Computed values

We ran ωB97X-V on the TS of the gas-phase oxygen-atom transfer Co(CH2CHCH2)(CO)2 + N2O → CoO(CH2CHCH2)(CO)2 + N2 (singlet path) (remark: spin-contaminated) and found that its magnitude of the imaginary frequency is 641 cm-1, its total Hirshfeld charge on the first reactant's atoms is 0.43 e and its magnitude of the net spin population on the first reactant's atoms is 0.82.

When the transition state of the gas-phase protolysis Ti(CH3)Cl3 + CH3OH → Ti(CH3O)Cl3 + CH4 (singlet path) is calculated with ωB97X-D3(BJ), the magnitude of the imaginary frequency is 1332 cm-1, the Ti-H distance (additional bond between the two reactants) is 1.93 Å, the Ti-H Mayer bond order (additional bond between the two reactants) is 0.16 and the total Hirshfeld charge on the first reactant's atoms is -0.05 e.